In3Ga3SbAs5 in Cm / optB88-vdW (remark: doubtful: it includes the strain energy of another functional's geometry) / energy of mixing from InGaSb2 and InGaAs2 in the R3m structure -4.812 meV/atom
pyrite-type palladium diselenide, (001) facet, 9.4-Å-thick slab / DFT (r2SCAN) (remark: doubtful: it includes the strain energy of another functional's geometry) / surface energy 0.29 J/m2